{"formula": "zinc(II) oxide", "sg": "P63mc", "case": "(0001) Shockley partial with b = 1/3⟨1-100⟩ and 90° character, Burgers vector 1/3⟨1-100⟩, line along ⟨11-20⟩, glide plane (0001), core structure: glide set, unreconstructed, dipole array with cores 15 Å apart", "xc": "DFT (r2SCAN)", "remark": "not checked against measurements", "(ΔV/V_bulk)_min of the atomic Voronoi cells at the Zn core [%]": -3.8, "maximum Voronoi volumetric strain of an atom at the Zn core, relative to bulk [%]": 12.7}
{"formula": "aluminum", "sg": "Fm-3m", "case": "1/2⟨110⟩{001} edge dislocation, Burgers vector 1/2⟨110⟩, line along ⟨110⟩, glide plane (001), core structure: compact, dipole array with cores 42 Å apart", "xc": "DFT (PBEsol)", "remark": "not checked against measurements", "minimum relative change in atomic Voronoi volume at the dislocation core, relative to bulk [%]": -4.1, "maximum change in atomic Voronoi volume relative to bulk at the dislocation core [%]": 14.8}
{"formula": "boron phosphide", "sg": "F-43m", "case": "interstitial-type Frank partial dislocation, Burgers vector 1/3⟨111⟩, line along ⟨110⟩, fault plane (111), core structure: 5/7 ring, with every atom fourfold, dipole array with cores 16 Å apart", "xc": "DFT (r2SCAN)", "remark": "not checked against measurements", "(ΔV/V_bulk)_min of the atomic Voronoi cells at the P core [%]": -13.3, "maximum Voronoi volumetric strain of an atom at the P core, relative to bulk [%]": 17.9}
{"formula": "aluminum arsenide", "sg": "F-43m", "case": "90° partial dislocation of Shockley type, Burgers vector 1/6⟨112⟩, line along ⟨110⟩, glide plane (111), core structure: glide set, with the single-period reconstruction, dipole array with cores 20 Å apart", "xc": "DFT (r2SCAN)", "remark": "not checked against measurements", "(ΔV/V_bulk)_min of the atomic Voronoi cells at the Al core [%]": -5.4, "maximum Voronoi volumetric strain of an atom at the Al core, relative to bulk [%]": 6.7}
{"formula": "aluminum nitride", "sg": "P63mc", "case": "(0001) Shockley partial with b = 1/3⟨1-100⟩ and 30° character, Burgers vector 1/3⟨1-100⟩, line along ⟨11-20⟩, glide plane (0001), core structure: Al core: glide set, with its core atoms paired along the line; N core: glide set, unreconstructed, dipole array with cores 14 Å apart", "xc": "DFT (r2SCAN)", "remark": "not checked against measurements", "(ΔV/V_bulk)_min of the atomic Voronoi cells at the N core [%]": -3.7, "maximum Voronoi volumetric strain of an atom at the N core, relative to bulk [%]": 16.8}
{"formula": "cadmium telluride", "sg": "F-43m", "case": "30° partial dislocation of Shockley type, Burgers vector 1/6⟨112⟩, line along ⟨110⟩, glide plane (111), core structure: shuffle set, without the glide set's core column, dipole array with cores 21 Å apart", "xc": "DFT (r2SCAN)", "remark": "not checked against measurements", "(ΔV/V_bulk)_min of the atomic Voronoi cells at the Cd core [%]": -3.1, "maximum Voronoi volumetric strain of an atom at the Cd core, relative to bulk [%]": 40.4}
{"formula": "silicon carbide", "sg": "P63mc", "case": "(0001) Shockley partial with b = 1/3⟨1-100⟩ and 30° character, 4H polytype, Burgers vector 1/3⟨1-100⟩, line along ⟨11-20⟩, glide plane (0001), core structure: shuffle set, without the glide set's core column, dipole array with cores 17 Å apart", "xc": "DFT (r2SCAN)", "remark": "not checked against measurements", "(ΔV/V_bulk)_min of the atomic Voronoi cells at the C core [%]": -3.7, "maximum Voronoi volumetric strain of an atom at the C core, relative to bulk [%]": 36.8}
{"formula": "indium(III) arsenide", "sg": "F-43m", "case": "non-dissociated 60° dislocation, Burgers vector 1/2⟨110⟩, line along ⟨110⟩, glide plane (111), core structure: glide set, with a 5/7 ring and a single period, dipole array with cores 21 Å apart", "xc": "DFT (r2SCAN)", "remark": "not checked against measurements", "(ΔV/V_bulk)_min of the atomic Voronoi cells at the In core [%]": -5.4, "maximum Voronoi volumetric strain of an atom at the In core, relative to bulk [%]": 20.5}
{"formula": "copper", "sg": "Fm-3m", "case": "edge dislocation with Burgers vector 1/2⟨110⟩, slip vector 1/2⟨110⟩ on (111), line sense along ⟨112⟩, dipole configuration with 22 Å between the two cores", "xc": "DFT (PBEsol)", "remark": "not checked against measurements", "minimum relative change in atomic Voronoi volume at the dislocation core, relative to bulk [%]": -2.6, "maximum change in atomic Voronoi volume relative to bulk at the dislocation core [%]": 5.9, "edge-component core width (25%–75% of the slip) [angstrom]": 10.8}
{"formula": "indium(III) phosphide", "sg": "F-43m", "case": "interstitial-type Frank partial dislocation, partial with b = 1/3⟨111⟩ bounding a (111) stacking fault, ξ ∥ ⟨110⟩, lowest-energy core of those found, dipole supercell with cores 21 Å apart", "xc": "DFT (r2SCAN)", "remark": "not checked against measurements", "(ΔV/V_bulk)_min of the atomic Voronoi cells at the In core [%]": -9.2, "maximum Voronoi volumetric strain of an atom at the In core, relative to bulk [%]": 10.2}
{"formula": "indium(III) nitride", "sg": "P63mc", "case": "(0001) Shockley partial with b = 1/3⟨1-100⟩ and 30° character, Burgers vector 1/3⟨1-100⟩, line along ⟨11-20⟩, glide plane (0001), core structure: glide set, unreconstructed, dipole array with cores 17 Å apart", "xc": "DFT (r2SCAN)", "remark": "not checked against measurements", "(ΔV/V_bulk)_min of the atomic Voronoi cells at the In core [%]": -2.2, "maximum Voronoi volumetric strain of an atom at the In core, relative to bulk [%]": 16.9}
{"formula": "gallium(III) phosphide", "sg": "F-43m", "case": "interstitial-type Frank partial dislocation, partial with b = 1/3⟨111⟩ bounding a (111) stacking fault, ξ ∥ ⟨110⟩, lowest-energy core of those found, dipole supercell with cores 19 Å apart", "xc": "DFT (r2SCAN)", "remark": "not checked against measurements", "(ΔV/V_bulk)_min of the atomic Voronoi cells at the P core [%]": -10.7, "maximum Voronoi volumetric strain of an atom at the P core, relative to bulk [%]": 12.8}
{"formula": "vanadium", "sg": "Im-3m", "case": "1/2⟨111⟩ pure screw dislocation, b = 1/2⟨111⟩, line direction ⟨111⟩, dislocation dipole array with core separation 22 Å", "xc": "DFT (PBEsol)", "remark": "not checked against measurements", "minimum relative change in atomic Voronoi volume at the dislocation core, relative to bulk [%]": -0.8, "maximum change in atomic Voronoi volume relative to bulk at the dislocation core [%]": 2.0}
{"formula": "aluminium phosphide", "sg": "F-43m", "case": "90° partial dislocation of Shockley type, Burgers vector 1/6⟨112⟩, line along ⟨110⟩, glide plane (111), core structure: glide set, with the single-period reconstruction, dipole array with cores 19 Å apart", "xc": "DFT (r2SCAN)", "remark": "not checked against measurements", "(ΔV/V_bulk)_min of the atomic Voronoi cells at the Al core [%]": -5.1, "maximum Voronoi volumetric strain of an atom at the Al core, relative to bulk [%]": 7.6}
{"formula": "GaAs", "sg": "F-43m", "case": "90° Shockley partial, Burgers vector 1/6⟨112⟩, line along ⟨110⟩, glide plane (111), core structure: glide set, with the single-period reconstruction, dipole array with cores 20 Å apart", "xc": "DFT (r2SCAN)", "remark": "not checked against measurements", "(ΔV/V_bulk)_min of the atomic Voronoi cells at the As core [%]": -5.7, "maximum Voronoi volumetric strain of an atom at the As core, relative to bulk [%]": 6.2}
{"formula": "Rh", "sg": "Fm-3m", "case": "1/2⟨110⟩ 60° dislocation, Burgers vector 1/2⟨110⟩, line along ⟨110⟩, glide plane (111), dipole array with cores 24 Å apart", "xc": "DFT (PBEsol)", "remark": "not checked against measurements", "minimum relative change in atomic Voronoi volume at the dislocation core, relative to bulk [%]": -3.2, "maximum change in atomic Voronoi volume relative to bulk at the dislocation core [%]": 7.3, "edge-component core width (25%–75% of the slip) [angstrom]": 10.4}